First-principles data

crystal & symmetry & system & theory & remark & ²⁷Al Fermi contact coupling A$_{iso}$ [MHz] & ²⁷Al anisotropic hyperfine constant b (A∥ = a + 2b) [MHz] \\
\hline
wurtzite AlN & P6$_3$mc & arsenic dopant on a nitrogen site (AsN), charge +1, spin 1/2, about C3v symmetry, nucleus: Al with 4 N at 1.88 to 1.90 Å, 3.61 Å from the atom with the most spin, mean of 6 alike & r2SCAN on HSE06 geometries & the isotropic part lacks core polarization & -2.22 & 0.28 \\